monoclinic Sr₂AgSn₂ (C2/m) | r2SCAN | reflectance (450 nm): 49 % | reflectance (550 nm): 46 % | reflectance (633 nm): 45 % | reflectance (650 nm): 45 %
orthorhombic MnVSb₂O₈ (Cmmm) | r2SCAN+U | electron density of states mass: 6.1 m_e | effective density of conduction states at 300 K: 3.8e+20 per cm³ | distance to the next conduction band of its spin: 0.79 eV | hole mass: 8.3 m_e | hole density of states mass: 7.3 m_e | effective density of valence states at 300 K: 5e+20 per cm³
monoclinic KTlSb₂O₄ (C2) | HSE06 | calculated least direct gap: 3.04 eV | calculated band gap with spin-orbit coupling: 2.66 eV | calculated least direct gap with spin-orbit coupling: 3.00 eV
triclinic C₁₀H₁₇N₃O₅ (P1̄) | r2SCAN+rVV10 | distance to the next valence band: 0.02 eV
PuHgInSb (Pmmm) | r2SCAN+rVV10 | mean Bader charge (Pu): 1.23 e | mean Bader charge (Hg): -0.56 e | mean Bader charge (In): 0.08 e | mean Bader charge (Sb): -0.75 e
monoclinic Cu₂Ge₃O₈ (C2/m) | r2SCAN | hole mass (at 38° from a): 2.3 m_e | hole mass (along b): 14 m_e | hole mass (at 38° from the normal to the ab plane): 29 m_e
cubic Zr₄Pt₂N (Fd3̄m) | r2SCAN | elastic constant (C11): 320 GPa | elastic constant (C12): 114 GPa | elastic constant (C44): 64.3 GPa
monoclinic MgV₈O₂₀ (Pm) | r2SCAN+U+rVV10 | magnetisation: 0.066 T | spin polarisation at Fermi level: 88 %
triclinic PbVO(PO₄) (P1̄) | r2SCAN+U shifted to the HSE06 gap | onset of direct absorption at 1 per μm: 3.01 eV | calculated onset above band gap: 0.07 eV | onset of direct absorption at 10 per μm: 5.28 eV | direct absorption at 589 nm: 0.00 per μm | efficiency of an ideal solar cell 0.5 μm thick by direct absorption: 2.7 %
monoclinic Y₂AuSn (P2₁/m) | r2SCAN | elastic constant (C44): 57.5 GPa | elastic constant (C55): 26.0 GPa | elastic constant (C66): 49.8 GPa | elastic constant (C15): 7.7 GPa | elastic constant (C25): -6.0 GPa | elastic constant (C35): 4.3 GPa
orthorhombic LaPt (Pnma) | r2SCAN | formation energy: -1.3 eV/atom [experimental value: LaPt (Cmcm): formation enthalpy -199 kJ/mol (298 K, high temperature calorimetry)]
tetragonal Mg₂HfPt₉ (P4/mmm) | r2SCAN | plasma frequency: 4.73 eV | rms Fermi velocity: 4.28 ×10⁵ m/s | resistivity times mean free path: 10.4 ×10⁻¹⁶ Ω m² | lowest plasma frequency: 3.94 eV | highest plasma frequency: 5.08 eV | resistivity times mean free path along best axis: 9.01 ×10⁻¹⁶ Ω m²